Formula & Symmetry & Theory & Density [g/cm³] & Energy above competing phases [meV/atom] & Cohesive energy [eV/atom] & States at Fermi level [per eV per atom] \\
\hline
half-Heusler MnCoSb & F-43m, cubic & r²SCAN & 7.84 & 48 & 3.64 & 0.68 \\
NbMo$_{4}$Ni$_{4}$P$_{4}$ & I4/m, tetragonal & r²SCAN & 8.45 & 26 & 5.29 & 0.42 \\